crystal; symmetry; case; functional; result
AgFe2IO6; R3; -; HSE06; "computed minimum direct band gap 3.337 eV; largest atomic spin magnetic moment 4.062 μB"
Li₄NI; P4/nmm; -; DD-r²SCANH; computed minimum direct band gap 2.136 eV
HgZnS₂; Pmn2₁; -; HSE06; computed minimum direct band gap 1.475 eV
beta-NaS; P63/mmc; +1% biaxial strain in the (0001) plane; PBE0@PBE; computed minimum direct band gap 3.128 eV